Simulation summary

- 1T-PtSe2: r2SCAN-L density of states within about 0.4 eV of the Fermi energy 0.236 states/eV per atom
- Y8PSe4S3 (R-3m, No. 166), neutral C interstitial, 32-atom cell, μ_i = μ_i(pure element): PET-OMat-S (machine-learned potential) defect formation energy 2.27 eV
- HfZr2Se3Te3 (P3m1, No. 156), neutral Zr-site vacancy (next to 3 Se and 3 Te), 36-atom supercell: MS1 density of states within about 0.4 eV of the Fermi energy 0.233 states/eV per atom
- SnGe4SiN8 (F-43m, No. 216), neutral O interstitial, 28-atom supercell: HISS+SOC calculated max. energy gap near E_F 3.188 eV, calculated HOMO-LUMO gap 3.188 eV
- TaMo2MnRu2 (I4/mmm, No. 139): MACE-MPA-0 (machine-learned potential) VRH shear modulus G 58.31 GPa, E_VRH 161.8 GPa, highest Γ-point phonon frequency of the simulation cell 252.6 cm⁻¹, ν (Hill average) 0.387, longitudinal acoustic velocity (polycrystalline average) 5.176 km/s, polycrystalline transverse sound velocity 2.220 km/s
- wolframite InNbO4: PBEsol+DMFT largest local d moment surviving at long times in the paramagnet 0.007 Bohr magnetons, maximum instantaneous local moment of a d shell 1.354 Bohr magnetons
- BeAs2 (P2_1/c, No. 14), neutral As-site vacancy (site 3 of 4), 48-atom host supercell, As-rich regime: r2SCAN+rVV10 (remark: doubtful: it includes the strain energy of another functional's geometry) defect formation energy 2.91 eV
- BaAuIn2Ge (100) (I4mm, No. 107), 4.7 Å thick film: DFT-r2SCAN mean nearest-neighbor separation 2.842 Å, slab thickness between the outermost nuclei 2.857 Å, closest atom–atom distance 2.605 Å
- Cd4ZnSe2Te3 (R3m, No. 160): DFT-PBEsol VRH shear modulus G 15.77 GPa, E_VRH 42.52 GPa, elastic stiffness constant C11 71.32 GPa, elastic stiffness constant C12 35.08 GPa, elastic stiffness constant C13 32.04 GPa
- ordered PbS0.75Se0.25 (P2/m, No. 10), neutral S-site vacancy (site 1 of 3), 32-atom cell, μ_i = μ_i(pure element): SCAN+rVV10 (remark: doubtful: it includes the strain energy of another functional's geometry) defect formation energy 2.32 eV
- Ga3Al3PAs5 (Pm, No. 6), neutral As-site vacancy (site 5 of 5), 24-atom cell, μ_i = μ_i(pure element): DFT-PBEsol defect formation energy 3.20 eV
- NbMoW12Al2 (C2/m, No. 12): DFT-HSE06 ΔE_f 0.03 eV atom⁻¹